Cd3Zn2TeSe4 in Imm2, ion: Ag, by: interstitial, directions: 1 / a learned potential (on structures that it relaxed and DFT didn't) / silver interstitial migration energy along the most favorable pathway (machine-learning potential) 0.27 eV